We ran DFT-r2SCAN on rhombohedral HfRu8Si7 (R3) and found that its G is 100 GPa and its Young modulus is 259 GPa.